Calculated properties

According to VASP (PBEsol, Makov-Payne), three-coordinated fluorine with a neighboring yttrium atom in a 2 nm HfO₂ dielectric with a 1.4 nm SiO₂ underlayer has a binding energy of 0.518 eV, a log10 of the threshold drift in mV of -0.703, a log10 of the gate leakage in A/cm² of -3.33 and a log10 of the telegraph noise in µV of 1.90.
According to CCSD(T) embedded in MP2 and periodic PBE-D3, C2H4 on Ca in MgO(001) has a binding energy of 0.324 eV.